Calculated properties

formula, symmetry, case, theory, remark, surface energy [J/m2], experiment
(0001) Sc5Pd4Pt5ZnSn4 surface, R3m, -, r2SCAN, -, 1.2, -
(011) RbCuHfSeS2 surface, Cmcm, -, r2SCAN, -, 0.5, -
(001) NaAlZr2N4 surface, Cmcm, -, r2SCAN+rVV10, may be polar, 1.8, -
GeS2 (germanium disulfide), I-42d, (112) facet, r2SCAN, -, 0.5, -
D022 HfGa3, I4/mmm, (110) surface, r2SCAN, -, 1.5, -
(21-31) La6TeO12 surface, R-3, -, r2SCAN, -, 0.8, -
(21-30) Ti2Re surface, P-3m1, -, r2SCAN, -, 2.6, -
(010) CrB-type ThRh surface, -, -, r2SCAN, -, 1.1, -
(110) CaP2O6N2H6 surface, P21/c, -, r2SCAN+rVV10, -, 0.6, -
Ni7GaO12, R3, (10-17) surface, r2SCAN, -, 1.4, -
(001) Zr6Pd2Zn surface, I4/mmm, -, r2SCAN, -, 1.6, -
CsTaWN4, P31m, (0001) surface, r2SCAN+rVV10, -, 0.3, -
(131) Hf2TaC3 surface, C2/m, -, r2SCAN, -, 1.8, -
(11-20) Mg2Cu3Ga surface, R-3m, -, r2SCAN, -, 1.4, -
PaZr4Ti2MoSe16, C2/m, (001) surface, r2SCAN+rVV10, -, 0.2, -
(116) Be4Zn2As2Te3 surface, I-4m2, -, r2SCAN, -, 0.5, -
(241) KNa11BiNb3O16 surface, Cm, -, r2SCAN, may be polar, 0.8, -
(10-1) La2TiN3 surface, C2/c, -, r2SCAN, -, 1.0, -
(100) Ba3Bi4O12 surface, Im-3m, -, r2SCAN, -, 0.7, -
TaTc24Ge4, I-43m, (100) surface, r2SCAN, -, 2.1, -
(001) MgRh2Ga surface, P4/mmm, -, r2SCAN, -, 1.9, -
Cd3SiO5 (tricadmium silicate), P42/mcm, (111) facet, r2SCAN, may be polar, 0.8, -
Cu2O3 (copper(III) oxide), Fdd2, (001) facet, r2SCAN, may be polar, 0.9, -
(102) Ru4Ta3O14 surface, P42/mnm, -, r2SCAN, -, 1.7, -
(10-1) Lu2Hf3 surface, P21/m, -, r2SCAN, -, 1.5, -
LuTi2Ni4Pd5, P4/mmm, "(100) surface, no spin", r2SCAN, -, 2.1, -
Zr3TaN2, Cmcm, (010) surface, r2SCAN, -, 2.3, -
CaNi2In2, C2/m, "(100) surface, no spin", r2SCAN, -, 0.9, -
PdSe (palladium(II) selenide), R-3m, (0001) facet, r2SCAN, -, 0.1, -
(11-20) B14As3P11 surface, R3m, -, r2SCAN+rVV10, -, 2.0, -
wurtzite GaAs, P63mc, (10-10) surface, r2SCAN+rVV10, -, 0.7, "GaAs (F-43m): surface energy = 0.73 J/m² (single crystal, (110) face, indentation bend fracture)"
(110) BeAl2SnN4 surface, I-42m, -, r2SCAN, -, 2.2, -